Simulation summary

Calculations on the reaction Ir(C2H4)2(acac)* → Ir(CH3C(O)CC(CH3)O)(C2H4)2* + H* on Ir(111) precovered with 2.5 acac per nm² (1.61 nm² cell, acac: acetylacetonate) with r²SCAN+rVV10//rev-vdW-DF2 (remark: the same calculation in rev-vdW-DF2 missed its lab check on clean surfaces' barriers; the barrier may be far too high, as the path may not begin at the reactant's lowest pose; it binds differently on the clean surface) yield an energy of the transition state less that on the clean surface, both relative to the gas of 1.99 eV. Calculations on P on In's site near the interface of Al2O3 on In-terminated InP(001) (0.4 Å into the InP from interface 1, the upper cation-terminated (001) face of InP against Al2O3, at a site bonded to 3 O + 2 P) with HISS (remark: one site in one model; includes a wider rearrangement of the stack; a charge may be bound only by the small cell; the same calculation in HSE06 missed its lab check) yield an effective correlation energy U (charge +1) of -1.35 eV. With r²SCAN molecular dynamics, we obtain for the Sb primary knock-on atom (PKA) in Sb2Te3 (tetradymite structure, bonded to 6 Te, 140-atom cell at 0 K, at r2SCAN+rVV10's lattice, kicked about 3° off [0001], 53° from pointing at a bonded neighbour, on a line that passes 2.2 Å from the Te atom 4.8 Å ahead, one trajectory after a recoil of 4.38 eV) a potential energy over the perfect crystal's (at 8.04 fs) of 0.09 eV, a potential energy over the perfect crystal's (at 11.76 fs) of 0.20 eV, a potential energy over the perfect crystal's (at 16.13 fs) of 0.37 eV, a potential energy over the perfect crystal's (at 25.19 fs) of 0.84 eV, a potential energy over the perfect crystal's (at 35.01 fs) of 1.40 eV and a potential energy over the perfect crystal's (at 52.52 fs) of 1.95 eV. Calculations on the band of the Si-O stretch of O bonded to Hf and Si (mixed with the bend of OH bonded to Si; the higher in wavenumber of 2 such; one mode per cell) at the reacting site after the step Hf-O-H* + SiH(NMe2)3 → Hf-O-SiH(NMe2)2* + HNMe2 (earlier: HfCl4 binds at O-H and loses Cl as HCl, then H2O replaces the grafted group's Cl with OH, releasing HCl (three times)) on α-cristobalite SiO2(101) with 4.9 single silanols per nm² (1.6 nm² cell) with PBEsol (remark: the product may have lower forms) yield a mean length of the stretching bonds of 1.615 Å. With r²SCAN molecular dynamics, we obtain for one impact of a neutral 25 eV H atom on rearranged form of amorphous Al2O3 with F (incident along the normal, on a line that passes 1.32 Å from F 0.7 Å above the top and 1.45 Å from Al 0.5 Å below the top, slab at 0 K, depths below the host's highest atom, negative above it) (remark: one trajectory, not a mean; a learned potential made the glass) a kinetic energy of the projectile (at 0.1 fs) of 25.01 eV, a kinetic energy of the projectile (at 1 fs) of 25.00 eV, a kinetic energy of the projectile (at 2 fs) of 24.88 eV, a kinetic energy of the projectile (at 2.9 fs) of 24.52 eV, a kinetic energy of the projectile (at 3.8 fs) of 23.94 eV and a kinetic energy of the projectile (at 4.7 fs) of 22.85 eV. Calculations on the reaction H2O2* → 2 OH* on Mo(110) precovered with 10.7 O per nm² (1.12 nm² cell) with rev-vdW-DF2 (remark: this method missed its lab check on clean surfaces' barriers; the layer has a lower arrangement that the search missed; no saddle, as the path falls straight to the products; the top lies below the separated reactants or products) yield an energy of the proposed path's top above the separately adsorbed products of 5.13 eV. Calculations on interstitial H (4.0 Å into the amorphous HfO2 from the electrode's outer plane; nearest its centre are H at 0.0 Å, Hf at 1.9 Å and Hf at 1.9 Å) in a stack of amorphous HfO2/amorphous SiO2 stack sandwiched between TiN(001) electrodes with 1.7 additional oxygen atoms/nm² with PBEsol on r²SCAN geometries (remark: atoms' shifts narrowly missed their lab check; one small model of the interface; the stack has a lower, rebuilt form; includes a wider rearrangement of the stack) yield an initial-state Hf 4f binding-energy shift caused by the defect (one atom 1.9 Å from the defect's centre, the lower in value of 2 sorts there) of -0.39 eV, an initial-state Hf 4f binding-energy shift caused by the defect (one atom 1.9 Å from the defect's centre, the higher in value of 2 sorts there) of 0.08 eV, an initial-state O 1s binding-energy shift caused by the defect (one atom 2.3 Å from the defect's centre, the 3rd highest in value of 3 sorts there) of -0.23 eV, an initial-state O 1s binding-energy shift caused by the defect (one atom 2.3 Å from the defect's centre, the 2nd highest in value of 3 sorts there) of -0.17 eV, an initial-state O 1s binding-energy shift caused by the defect (one atom 2.3 Å from the defect's centre, the highest in value of 3 sorts there) of -0.04 eV and an initial-state O 1s binding-energy shift caused by the defect (one atom 2.4 Å from the defect's centre, the lower in value of 2 sorts there) of -0.09 eV. Calculations on an In atom (neighbours O at 2.14, 2.14, 2.15, 2.40 and 2.49 Å; H at 1.80 Å; nearest metal In at 3.16 Å; 1.8 Å from the defect) at an O vacancy holding one H (charge +1; as H on metal; the missing O was bonded to 3 In; nearest metals In at 2.0 Å, In at 2.5 Å, In at 3.2 Å, In at 3.3 Å and Ga at 3.5 Å) in In-Ga-Zn oxide (amorphous, 3:2:1 metal atomic ratio) with HSE06 on r²SCAN geometries (remark: such values missed their lab check, which had only other elements; a learned potential made the glass) yield a quadrupole coupling C_Q of ¹¹⁵In of -340 MHz and a field-gradient asymmetry η of 0.29. Calculations on a Ga atom (bonded to 5 O at 1.86 to 2.09 Å) in Ga-Zn-O in the amorphous phase (Ga:Zn at. ratio 2:1) (defect-free, quenched sample 3) with LAK on r²SCAN geometries (remark: such values missed their lab check; a learned potential made the glass) yield a quadrupole coupling C_Q of ⁷¹Ga of -11.0 MHz. With r2SCAN, we obtain for the fcc Cu Σ13 (510)[001] symmetric tilt grain boundary containing Si (substituting for Cu 1.2 Å from the boundary plane, one solute atom per 0.98 nm²) (remark: this method missed its lab check) a segregation energy from a substitutional site in bulk Cu (negative if bound) of -0.34 eV. Calculations on amorphous W39Si23N38 with one W atom replaced by Ti (mean over sites) with r2SCAN (remark: not checked against measurements; a learned potential made the glass) yield a substitution energy (against bulk Ti and bulk W) of -2.16 eV. With r2SCAN, we obtain for Ta interstitial at the perfect 60° dislocation in cubic Si (Fd-3m, No. 227) (Burgers vector 1/2⟨110⟩, line along ⟨110⟩, glide plane (111), core structure: glide set, with a 5/7 ring and its core atoms paired along the line, one defect per 15.4 Å of line) (remark: this method missed its lab check) a binding energy to the dislocation (positive if they attract, charge +1) of 0.91 eV and a binding energy to the dislocation (positive if they attract, charge 0) of 0.70 eV.